First-principles data

Q: What does r²SCAN, of the electrons alone, at long wavelengths give for TlSnF3 [P4/nmm]?
A: The birefringence is 0.058 and the optical index n is 1.919.